Calculated properties

Task: estimate the optB88-vdW result for tetragonal LaLuV2O8 (#119) (remark: doubtful: it includes the strain energy of another functional's geometry).
Answer: formation energy referenced to the I41/amd phases of LaVO4 and LuVO4 28.48 meV/atom